Simulation summary

orthorhombic RbNa$_{3}$Mg$_{4}$F$_{12}$ [Cmcm] by PBEsol => atomic volume 12.0 Å3/atom
BaPbAl4O8 [Imm2] by HSE06 => atomic volume 14.1 Å3/atom